bare (010) β-Ga₂O₃, surface Ga atom (bonded to 5 O; 1.7 Å below the adsorbate-free surface's top heavy atom) beside reacted AlMe3 (split into C2H6Al (on Ga and O) and CH3 (on Ga)), θ = 0.73 nm⁻² by PBEsol ΔSCF on r2SCAN+rVV10 geometries (remark: its lab check passed, but had no case like this; the surface is metastable, as it has a lower form; its calibration, in a metal, may not carry over; other products may be lower) → binding energy E_b of the gallium 2p3/2 level with respect to the vacuum level of the surface without adsorbates (calibrated to one measured line) 1123.31 eV
clean (110)-oriented In₀.₅Ga₀.₅As surface, surface Ga atom (bonded to 3 As, and to S of the adsorbate; 0.6 Å below the adsorbate-free surface's top heavy atom) beside intact adsorbed H2S, θ = 0.69 nm⁻² by HSE06 ΔSCF on r2SCAN+rVV10 geometries (remark: its lab check passed, but had no case like this; the alloy is an ordered stand-in; its calibration, in a metal, may not carry over) → binding energy E_b of the gallium 2p3/2 level with respect to the vacuum level of the surface without adsorbates (calibrated to one measured line) 1121.91 eV